First-principles data

We ran DFT-r2SCAN on α-Ga2O3 (R-3c) with Cl on 1.04% of the O sites (6.5×10²⁰ cm⁻³) (periodic array of neutral dopants, at the undoped r2SCAN lattice, no spin-orbit coupling) (remark: not checked against measurements) and found that its band velocity at the Fermi surface normalized to the undoped band's (corrected for the dopant array's band folding) is 1, its spectral weight of the band crossing E_F after unfolding is 99 %, its chlorine admixture in the band at the Fermi energy is 0.5 % and its projected weight of the undoped band on the atom to be replaced, at the Fermi surface is 0.5 %. We ran TASK on r²SCAN geometries on α-Ga₂O₃:Ge (R-3c) with Ge_Ga on 3.12% of Ga sites, 1.3×10²¹ cm⁻³ (regularly spaced neutral dopants, constrained to the pristine r2SCAN cell, no SO coupling) (remark: not checked against measurements) and found that its band velocity at the Fermi surface normalized to the undoped band's (corrected for the dopant array's band folding) is 0.99, its spectral weight of the band crossing E_F after unfolding is 93 %, its germanium admixture in the band at the Fermi energy is 7.0 % and its projected weight of the undoped band on the atom to be replaced, at the Fermi surface is 1.7 %. When the P63mc phase of GaN incorporating 1.2×10²¹ In atoms per cm³ in place of 2.78% of its Ga atoms (regularly spaced neutral dopants, constrained to the pristine r2SCAN cell, no SO coupling) is calculated with HSE06 on r²SCAN geometries (remark: not checked against measurements), the conduction-band velocity normalised to the undoped value, after correction for supercell folding, at the energy to which one electron per dopant would fill the band is 0.99, the unfolded conduction-band spectral weight at the Fermi level expected for one electron per dopant is 98 %, the In contribution to the conduction band at the energy reached by filling it with one electron per dopant is 3.0 % and the CB weight on replaced host atom (undoped, at E_F for n = N_dopant) is 1.0 %. We ran HSE06 on r²SCAN+rVV10 geometries on HfS₂ in space group P-3m1 doped to 1.7×10²¹ cm⁻³ with N on the S sublattice (5.56% of sites) (neutral dopants periodically arranged in the layered bulk, cell fixed to the undoped r2SCAN+rVV10 one, spin-orbit interaction omitted) (remark: not checked against measurements) and found that its band velocity at the Fermi surface normalized to the undoped band's (corrected for the dopant array's band folding) is 0.91, its spectral weight of the band crossing E_F after unfolding is 91 %, its nitrogen admixture in the band at the Fermi energy is 1.7 % and its projected weight of the undoped band on the atom to be replaced, at the Fermi surface is 5.1 %. When Ca-substituted InAs (F-43m, In-site dopant fraction 6.25%, dopant concentration 1.1×10²¹ cm⁻³) (neutral dopant repeated periodically, cell clamped at the dopant-free r2SCAN+rVV10 lattice, SO coupling ignored) is calculated with HSE06 on r²SCAN geometries (remark: not checked against measurements), the band velocity at the Fermi surface normalized to the undoped band's (corrected for the dopant array's band folding) is 0.80, the spectral weight of the band crossing E_F after unfolding is 86 %, the calcium admixture in the band at the Fermi energy is 3.0 % and the projected weight of the undoped band on the atom to be replaced, at the Fermi surface is 1.7 %. When BN in the cubic F-43m structure with 1.56% of the N atoms replaced by Si (1.3×10²¹ cm⁻³) (neutral dopants in a periodic supercell, lattice constants fixed at the undoped r2SCAN values, 3m site symmetry, without SOC) is calculated with TASK on r²SCAN geometries (remark: not checked against measurements; another form is close in energy, and other methods may prefer it), the normalised unfolded VB group velocity vs. the undoped VB, at the one-hole-per-dopant Fermi level is 0.82, the Bloch spectral weight retained by the unfolded valence band at the level corresponding to one hole per dopant is 81 %, the Si orbital weight in the valence band at E_F for one hole per dopant is 0.9 % and the undoped valence-band weight on the to-be-substituted atom at E_F for a hole density equal to the dopant density is 1.3 %. When InSb (F-43m) at a substitutional Bi doping level of 9.0×10²⁰ cm⁻³ (Sb-site dopant fraction x = 6.25%) (neutral dopant repeated periodically, cell clamped at the dopant-free r2SCAN+rVV10 lattice, SO coupling ignored) is calculated with LAK on r²SCAN geometries (remark: not checked against measurements), the conduction-band velocity normalised to the undoped value, after correction for supercell folding, at the energy to which one electron per dopant would fill the band is 1.01, the unfolded conduction-band spectral weight at the Fermi level expected for one electron per dopant is 98 %, the Bi contribution to the conduction band at the energy reached by filling it with one electron per dopant is 3.3 % and the CB weight on replaced host atom (undoped, at E_F for n = N_dopant) is 3.1 %. We ran DFT-r2SCAN on MgZnO₂:Sn (space group Pmc2₁) with Sn substituting 12.5% of Mg, [Sn_Mg] = 2.6×10²¹ cm⁻³ (ordered alloy, neutral dopants in a periodic supercell, undoped r2SCAN lattice parameters, without SOC) (remark: not checked against measurements; the host is distorted throughout the cell) and found that its conduction-band velocity normalised to the undoped value, after correction for supercell folding, at the energy to which one electron per dopant would fill the band is 0.73, its unfolded conduction-band spectral weight at the Fermi level expected for one electron per dopant is 63 %, its Sn contribution to the conduction band at the energy reached by filling it with one electron per dopant is 12 % and its CB weight on replaced host atom (undoped, at E_F for n = N_dopant) is 1.0 %. We ran HSE06 on r²SCAN geometries on S-substituted BAs (F-43m, As-site dopant fraction 6.25%, dopant concentration 2.3×10²¹ cm⁻³) (regularly spaced neutral dopants, constrained to the pristine r2SCAN cell, no SO coupling) (remark: not checked against measurements) and found that its band velocity at the Fermi surface normalized to the undoped band's (corrected for the dopant array's band folding) is 0.98, its spectral weight of the band crossing E_F after unfolding is 92 %, its sulfur admixture in the band at the Fermi energy is 8.2 % and its projected weight of the undoped band on the atom to be replaced, at the Fermi surface is 3.5 %. When Se-substituted GaSb (F-43m, Sb-site dopant fraction 6.25%, dopant concentration 1.1×10²¹ cm⁻³) (neutral dopant repeated periodically, cell clamped at the dopant-free r2SCAN+rVV10 lattice, SO coupling ignored) is calculated with LAK on r²SCAN geometries (remark: not checked against measurements; the mass is rough, as the band is strongly mixed), the band velocity at the Fermi surface normalized to the undoped band's (corrected for the dopant array's band folding) is 0.92. We ran HSE06 on r²SCAN geometries on anatase TiO2 (I41/amd) with Ta on 6.25% of the Ti sites (1.8×10²¹ cm⁻³) (periodic array of neutral dopants, at the undoped r2SCAN lattice, no spin-orbit coupling) (remark: not checked against measurements) and found that its band velocity at the Fermi surface normalized to the undoped band's (corrected for the dopant array's band folding) is 1.08, its spectral weight of the band crossing E_F after unfolding is 99 %, its tantalum admixture in the band at the Fermi energy is 3.1 % and its projected weight of the undoped band on the atom to be replaced, at the Fermi surface is 6.0 %. We ran TASK on r²SCAN geometries on P-4m2 Si₃Ge doped with 1.5×10²¹ cm⁻³ Pb (4.17% of the Si sites) (ordered alloy, charge-neutral dopants repeated periodically, Si_2Ge_2-coordinated site, cell at the pristine-host r2SCAN lattice, site symmetry mm2 (C2v), spin-orbit omitted) (remark: not checked against measurements; another form is close in energy, and other methods may prefer it) and found that its conduction-band velocity normalised to the undoped value, after correction for supercell folding, at the energy to which one electron per dopant would fill the band is 0.99, its unfolded conduction-band spectral weight at the Fermi level expected for one electron per dopant is 95 %, its Pb contribution to the conduction band at the energy reached by filling it with one electron per dopant is 4.6 % and its CB weight on replaced host atom (undoped, at E_F for n = N_dopant) is 3.0 %.